HNEt2 adsorbed on α-quartz SiO2(0001) with 9.7 geminal silanols per nm², coverage 0.70 per nm², intact; RPBE-D3//r2SCAN+rVV10 (remark: the same calculation in r2SCAN+rVV10 missed its lab check; at best metastable, as a reacted form is lower in r2SCAN+rVV10); adsorption energy (negative if bound): -0.72 eV
a-InGaZnO4, O atom (bonded to 1 In, 1 Ga and 1 Zn; 2.75 Å from the defect) at an O vacancy holding two H (charge 0; as two H on metals; the missing O was bonded to 3 In and 1 Zn; nearest metals Zn at 1.9 Å, In at 2.2 Å, In at 2.2 Å, In at 2.3 Å and Zn at 3.0 Å); HSE06 on r2SCAN geometries (remark: such values missed their lab check; a learned potential made the glass; the sign means little, as η is near 1); quadrupole coupling C_Q of ¹⁷O: 4.02 MHz